Calculated properties

With r²SCAN, we obtain for an Mg atom dissolved interstitially in amorphous La2O3 (for q = +2, averaged over cells with only the lowest-energy site of each counted) (remark: this method missed its lab check; a learned potential made the glass) a minimum interatomic distance to Mg of 1.97 Å.